crystal, symmetry, system, method, remark, surface energy γ [J/m²], experiment
Mg2Sn2As3, R3m, "(11-20) face, 6.1 Å thick layer", PBEsol, doubtful: it includes the strain energy of another functional's geometry, 0.6, -
Y2Pd2Pb, P4/mbm, "(100) surface, 11.6 Å film", LDA, doubtful: it includes the strain energy of another functional's geometry, 1.4, -
Ag, -, "(110) face, 5.7 Å thick layer", PET-OMat-S (machine-learned potential), -, 0.8, Ag (Fm-3m): mean surface energy 1.14 J/m² (crystal-vapour)
Ru2GaP, P2_1, "(100) face, 4.7 Å thick layer", PBEsol, -, 2.2, -
low cristobalite (SiO2), -, "(100) face, 10.0 Å thick layer", PBEsol, -, 2.0, SiO2 (phase not stated): mean surface energy 0.307 J/m² (silica)
hexagonal Pd2Si, -, "(10-10) face, 11.3 Å thick layer", MACE-MPA-0 (machine-learned potential), -, 1.4, -
CaF2-type CoSi2, -, "(111) face, 12.3 Å thick layer", AM05, doubtful: it includes the strain energy of another functional's geometry, 1.7, -
AlAs, -, "(110) face, 14.1 Å thick layer", PBE+D3, doubtful: it includes the strain energy of another functional's geometry, 0.9, -